Computed values

Ge3 S3 Se1 Sn3 Te2 (Cm, No. 8); GGA-PBEsol; bulk modulus: 39 GPa
La4As (Pm-3m); GGA-PBEsol; bulk modulus: 42 GPa
La1 Ti3 (P-6m2, No. 187); SevenNet-l3i5 (machine-learned potential); bulk modulus: 87 GPa
Br5 Cl1 In1 Sr2 Tl1 (P1, No. 1); MACE-MPA-0 (machine-learned potential); bulk modulus: 16 GPa
Au3 Ga2 Sr1 (P6/mmm, No. 191); GGA-PBEsol; bulk modulus: 90 GPa
Cu1 Sc3 Si2 Y3 (P-62m, No. 189); PET-MAD-S 1.6 (machine-learned potential); bulk modulus: 69 GPa
Pt1 Zn3 (Pmm2, No. 25); HSE12s; bulk modulus: 128 GPa
Ga1 O4 Sc1 Zn1 (Imma, No. 74); PET-OMat-S (machine-learned potential); bulk modulus: 153 GPa
ordered Sc0.5In0.5N (Amm2, No. 38); GGA-PBEsol; bulk modulus: 194 GPa
NiPdO2 (I4122); r²SCAN; bulk modulus: 196 GPa
Ag4 In1 (C2/m, No. 12); GGA-PBEsol; bulk modulus: 108 GPa
Pt2ZrTiS4Se4 (C2/m); BEEF-vdW; bulk modulus: 21 GPa
In2PTe (P4/mmm); GGA-PBEsol; bulk modulus: 63 GPa
As3 Hg1 O6 Tl1 (R3, No. 146); HSE03; bulk modulus: 29 GPa
LaRu2SiAs (I4mm); HSE; bulk modulus: 137 GPa
MgTiF6 (Fm-3m); GGA-PBEsol; bulk modulus: 81 GPa
Ag1 Cu1 Ga2 S2 Te2 (C2, No. 5); GGA-PBEsol; bulk modulus: 62 GPa
Ge1 Hf1 O3 (P21/m, No. 11); PET-OMat-S (machine-learned potential); bulk modulus: 78 GPa
Cr2Se3S (Cm); r²SCAN+rVV10 (remark: doubtful: it relaxed to a cell whose proportions differ from the given one's by over 8%); bulk modulus: 41 GPa
ordered In0.25Ga0.75N (Cm, No. 8); r²SCAN; bulk modulus: 177 GPa
Mo2 S8 V1 W1 (P-6m2, No. 187); rVV10; bulk modulus: 57 GPa
Pd1 Sr1 Zn4 (F-43m, No. 216); GGA-PBEsol; bulk modulus: 82 GPa
ordered HgS0.25Se0.5Te0.25 (I-42m, No. 121); GGA-PBEsol; bulk modulus: 51 GPa
ordered K0.5Na1.5CuAs (Pm, No. 6); GGA-PBEsol; bulk modulus: 30 GPa
Pt4 Ta1 V3 (I4/mmm, No. 139); PET-OMAD-S (machine-learned potential); bulk modulus: 247 GPa
B6 Mg1 Nb2 (P6/mmm, No. 191); r²SCAN; bulk modulus: 252 GPa
Au1 Cu4 Hf1 (F-43m, No. 216); MACE-MPA-0 (machine-learned potential); bulk modulus: 152 GPa
Heusler HfRu2Sn (Fm-3m, No. 225); GGA-PBEsol; bulk modulus: 222 GPa
Ca2 Li1 Rh3 (R-3m, No. 166); PET-OMat-S (machine-learned potential); bulk modulus: 82 GPa
ordered BaZr0.5Ti0.5N2 (I-4, No. 82); PET-OMAD-S (machine-learned potential); bulk modulus: 84 GPa
ordered Na1.75Li0.25S (Pm, No. 6); MACE-MPA-0+D3(BJ) (machine-learned potential); bulk modulus: 35 GPa
CoZnSi (P21/m); GGA-PBEsol; bulk modulus: 135 GPa